DFT results

[DFT (r2SCAN)] orthorhombic AsCoS (space group No. 31): computed minimum direct band gap = 1.07 eV
[hybrid DFT (HSE06)] In2SbP (space group I-42d): computed minimum direct band gap = 0.75 eV, computed band-gap energy (incl. SOC) = 0.63 eV
[hybrid DFT (HSE06)] trigonal BaCl6Mg2 (space group No. 162): computed minimum direct band gap = 7.00 eV
[hybrid DFT (HSE06)] Mn2TeO6 (space group P42/mnm): computed minimum direct band gap = 2.37 eV
[hybrid DFT (HSE06)] monoclinic ordered Sb2Te2.5Se0.5 (space group No. 8): computed minimum direct band gap = 0.38 eV
[hybrid DFT (HSE06)] Co(H2PO2)Cl·H2O (space group Pbca): computed minimum direct band gap = 4.80 eV
[hybrid DFT (HSE06)] monoclinic CuErO8W2 (space group No. 13) (remark: 4f levels left out): computed minimum direct band gap = 2.27 eV
[hybrid DFT (HSE06)] orthorhombic La2O5Sr2 (space group No. 63): computed minimum direct band gap = 4.58 eV, computed band-gap energy (incl. SOC) = 4.48 eV